Simulation summary

We ran r2SCAN with the gap of HSE06, with independent particles on monoclinic AgLaTe2 [No. 14] and found that its highest principal refractive index n_max (1310 nm) is 3.35.
We ran r2SCAN with the gap of HSE06, with independent particles on orthorhombic ScCuBaTe3 [No. 63] and found that its highest principal refractive index n_max (1310 nm) is 3.15.
We ran r2SCAN with the gap of HSE06, with independent particles on rhombohedral LaKSe2 [No. 166] and found that its highest principal refractive index n_max (1310 nm) is 2.29.
When tetragonal AlHg2CuS4 [No. 82] is calculated with r2SCAN with the gap of HSE06, with independent particles, the highest principal refractive index n_max (1310 nm) is 2.80.
When orthorhombic InCuSeS [No. 24] is calculated with r2SCAN with the gap of HSE06, with independent particles, the highest principal refractive index n_max (1310 nm) is 3.01.